aluminum nitride (AlN) (space group P63mc), wurtzite, uniaxial tension along [10-11], all other stress components relaxed; DFT (PBEsol); true tensile stress (at 15% tensile strain): 37.4 GPa; true tensile stress (at 17.5% tensile strain): 41.0 GPa; true tensile stress (at 20% tensile strain): 43.1 GPa; true tensile stress (at 21.2% tensile strain): 43.6 GPa; true tensile stress (at 21.9% tensile strain): 43.1 GPa; true tensile stress (at 22.5% tensile strain): 42.8 GPa
gaseous Si(nPr)F2, name: difluoro(propyl)silicon; ωB97M-V//ωB97X-D3(BJ); root-mean-square radius of the orbital emptied by vertical ionization: 1.7 Å
amorphous gallium zinc oxide with an atomic Ga:Zn ratio of 2:1, O atom (neighbours Ga at 1.86 Å (which has 4 O), Ga at 1.91 Å (5 O), Ga at 1.98 Å (4 O); 2.23 Å from the defect) at an O vacancy holding one H (charge +1; as H on metal; the missing O was bonded to 3 Ga; nearest metals Ga at 1.8 Å, Ga at 2.0 Å, Ga at 2.3 Å, Zn at 3.2 Å and Ga at 3.3 Å); LAK on r2SCAN geometries (remark: such values missed their lab check; a learned potential made the glass); quadrupole coupling C_Q of ¹⁷O: 5.41 MHz; field-gradient asymmetry η: 0.53
cobalt silicide (CoSi2) (space group Fm-3m), solute Mn atoms, rich limits from the elemental reference phases or the onset of spontaneous vacancy formation, neglecting secondary compound phases; RPBE on r2SCAN geometries (remark: not checked against measurements); equilibrium activation energy of diffusion as an interstitial, from its most stable site (Co-rich): 2.69 eV; equilibrium activation energy of diffusion as an interstitial, from its most stable site (Si-rich): 2.69 eV
Nb2N (space group P-31m), Al migration by the vacancy mechanism, on Nb's site, paired with a vacancy of Nb, rich limits set by the pure elements or spontaneous vacancies, ignoring other compounds; optB86b-vdW on r2SCAN geometries (remark: the same calculation in r2SCAN missed its lab check; diffusion in real samples may be far faster); activation energy of diffusion with equilibrium vacancies (Nb-rich): 5.98 eV; activation energy of diffusion with equilibrium vacancies (N-rich): 4.40 eV
amorphous phase of In-Ga-Zn-O with 1:3:2 cation stoichiometry, Ga atom (neighbours O at 1.83, 1.85 and 1.90 Å; nearest metal Ga at 3.10 Å; 1.89 Å from the defect) with the most spin in its sphere at an O vacancy (charge +1; the missing O was bonded to 3 Ga; nearest metals Ga at 1.9 Å, Ga at 1.9 Å, Ga at 2.1 Å, Ga at 3.5 Å and Ga at 3.6 Å); HSE06 on r2SCAN geometries (remark: not checked against measurements; a learned potential made the glass; this method's Ga and In couplings were 30 to 70% too small in two measured radicals; the isotropic part lacks core polarization; this form is never the stable one in HSE06); isotropic ⁶⁹Ga hyperfine coupling: 3038 MHz; principal ⁶⁹Ga hyperfine value (smallest in size): 2958 MHz; principal ⁶⁹Ga hyperfine value (middle in size): 2958 MHz; principal ⁶⁹Ga hyperfine value (largest in size): 3198 MHz
Si(100)-(2×1) with two H per dimer, one on each dimer atom, reaction Si-H* + Si3H8 → Si-SiH2(SiH3)* + SiH4, A = 1.18 nm², P = 10 Pa; transition-state theory on HSE06-D3(BJ)//r2SCAN+rVV10 (remark: r2SCAN+rVV10 missed its lab check on sticking probabilities; with estimated vibrations); log10 of the net rate per site in s⁻¹, ignoring competing reactions (150 °C): -19.8; log10 of the net rate per site in s⁻¹, ignoring competing reactions (250 °C): -16.2; log10 of the net rate per site in s⁻¹, ignoring competing reactions (350 °C): -13.7; log10 of the net rate per site in s⁻¹, ignoring competing reactions (450 °C): -11.9
loss of N2⁺ from gaseous AuCl(N2)⁺ to leave neutral AuCl; ωB97M-V//ωB97X-D3(BJ) (remark: not checked against measurements); dissociation energy at 0 K: 6.99 eV